DFT results

compound; space group; system; method; calculated smallest direct gap [eV]; hole mass (harmonic mean over directions) [m_e]; energy relative to the unstrained cell [meV/atom]; mean in-plane stress, positive in tension [GPa]
SrCaO₂; R3̄m, rhombohedral; +1% isotropic strain within the (0001) plane; DFT-HSE06; 5.193; 0.925; 1.981; 2.040